Calculated properties

r2SCAN predicts that Al-site Cr at a c-type TSD in AlN (space group P63mc, no. 186) (Burgers vector [0001], line along [0001], lowest core structure found, one defect per 10.0 Å of line) has a distance between chromium and its closest atom in the bulk, charge 0 of 1.96 Å, a q_Löwdin(Cr), bulk, defect charge 0 of 1.32 e, a m_Hirshfeld(Cr) in the bulk, q = 0 of 2.60 Bohr magnetons and a V_rel in bulk (charge state 0) of 2.9 Å3. r2SCAN predicts that Cr_Si at a 90° Si-core Shockley partial on the (0001) basal plane of SiC (space group P63mc, no. 186) (4H polytype, Burgers vector 1/3⟨1-100⟩, line along ⟨11-20⟩, glide plane (0001), core structure: glide set, with the single-period reconstruction, one defect per 12.3 Å of line) has a shortest interatomic distance to Cr at the core in charge state 0 of 1.92 Å, a net atomic charge of Cr at the dislocation core from Löwdin population analysis, charge state 0 of 0.97 e, a Hirshfeld-projected atomic moment of chromium at the dislocation core for defect charge 0 of 2.36 Bohr magnetons, a separation between the most favourable binding site and the centre of the dislocation core in charge state 0 of 1.2 Å and an excess Voronoi volume, in the undecorated dislocation core, of the lowest-energy site for defect charge 0 of 10.5 %. r2SCAN gives Cr on Si's site at the Lomer edge dislocation in Si (space group Fd-3m) (Burgers vector 1/2⟨110⟩, line along ⟨110⟩, glide plane (001), core structure: 5/7 ring, one defect per 15.4 Å of line) (remark: the crystal between the cell's cores is strongly sheared) a shortest interatomic distance to Cr at the core in charge state -1 of 2.51 Å, a net atomic charge of Cr at the dislocation core from Löwdin population analysis, charge state -1 of 0.81 e, a Hirshfeld-projected atomic moment of chromium at the dislocation core for defect charge -1 of 3.40 Bohr magnetons, a separation between the most favourable binding site and the centre of the dislocation core in charge state -1 of 2.9 Å and an excess Voronoi volume, in the undecorated dislocation core, of the lowest-energy site for defect charge -1 of 20.7 %.